DFT results

Rh5Y in P6/mmm was studied in GGA-PBEsol, where its computed E_gap equals 0.00 eV. In experiments on Rh5Y (P6/mmm), the band gap is 0 eV (a metal, no gap).